Simulation summary

1. marcasite-type FeSe2, +2% strain applied along the [001] axis: DFT-PBEsol (remark: without LO-TO splitting) highest-frequency Γ mode without LO–TO splitting 319 1/cm